Simulation summary

- defect complex V_O + 2 H near the heterointerface of an amorphous HfO2 film on amorphous InGa3Zn2O8, 2.5 Å into the amorphous InGa3Zn2O8 from interface 1: HSE06 (remark: one site in one model; includes a wider rearrangement of the stack; not checked against measurements) BE (positive if bound) vs. 2 separate interstitial H 4.9 Å into a-InGa3Zn2O8, EF set at the a-InGa3Zn2O8 CBM -0.22 eV